Calculated properties

When the reaction Ta-O + HCl → Ta-Cl + H-O of one molecule with one Ta-O bond in amorphous Ta2O5 (at one 1.93 Å bond picked as typical, with the attacked Ta bonded to 5 O, and the leaving O to 2 Ta at an angle of 135° to the bond, before the molecule comes) is calculated with r²SCAN+rVV10 (remark: a learned potential made the glass), the Bader charge on the attacked Ta atom is 2.91 e and the net Bader charge on the departing O is -1.18 e.